DFT results

crystal & space group & theory & Debye temperature Θ$_{D}$ from the average sound velocity [K] \\
\hline
PtAl$_{6}$ & C2/m, No. 12 & HSE & 376.8 \\
VNi$_{2}$Zn & P4/mmm, No. 123 & GGA-PBEsol & 479.8 \\
Sc$_{2}$GaN$_{3}$ & P2$_{1}$/m, No. 11 & GGA-PBEsol & 713.3 \\
Sr2CuSn3 & Cm & HSE & 174.9 \\